{"compound": "ZnSb2Te", "space_group": "R3m, #160", "method": "PET-OMAD-S+D3(BJ) (machine-learned potential)", "lowest ω_opt(Γ) (< 0 if imaginary) [1/cm]": 47.94}
{"compound": "Zn4CdS4Te", "space_group": "I4/m", "method": "SevenNet-l3i5 (machine-learned potential)", "lowest ω_opt(Γ) (< 0 if imaginary) [1/cm]": -153.1}
{"compound": "TaW5Re", "space_group": "Fmm2", "method": "DFT (PBEsol)", "lowest ω_opt(Γ) (< 0 if imaginary) [1/cm]": 52.53}
{"compound": "barium lutetium oxide Ba2Lu2O5", "space_group": "P4/mmm, #123", "method": "SOGGA", "lowest ω_opt(Γ) (< 0 if imaginary) [1/cm]": -34.78}
{"compound": "lead tin mercury telluride Pb2SnHg2Te5", "space_group": "R3m, #160", "method": "SevenNet-l3i5 (machine-learned potential)", "lowest ω_opt(Γ) (< 0 if imaginary) [1/cm]": -42.67}
{"compound": "AuRhS2", "space_group": "P63/mmc", "method": "N12", "lowest ω_opt(Γ) (< 0 if imaginary) [1/cm]": 33.43}
{"compound": "iron gallium germanide Fe6GaGe", "space_group": "P4/mmm, #123", "method": "SevenNet-0 (machine-learned potential)", "lowest ω_opt(Γ) (< 0 if imaginary) [1/cm]": 50.78}
{"compound": "GdRu2GeSi", "space_group": "I4mm, #107", "method": "SevenNet-0 (machine-learned potential)", "lowest ω_opt(Γ) (< 0 if imaginary) [1/cm]": 72.84}
{"compound": "intermetallic UCo4Sn", "space_group": "F-43m, #216", "method": "MACE-MPA-0 (machine-learned potential)", "lowest ω_opt(Γ) (< 0 if imaginary) [1/cm]": 14.76}
{"compound": "intermetallic Rh2Cu2Zn", "space_group": "R-3m, #166", "method": "DFT (PBEsol)", "lowest ω_opt(Γ) (< 0 if imaginary) [1/cm]": 69.45}
{"compound": "silver gold lead oxide AgAuPbO2", "space_group": "C2/c, #15", "method": "DFT-LDA", "remark": "doubtful: it relaxed to a cell whose proportions differ from the given one's by over 8%", "lowest ω_opt(Γ) (< 0 if imaginary) [1/cm]": 31.60}
{"compound": "intermetallic Hf2FeIr", "space_group": "P4/mmm, #123", "method": "MACE-MPA-0 (machine-learned potential)", "lowest ω_opt(Γ) (< 0 if imaginary) [1/cm]": 76.20}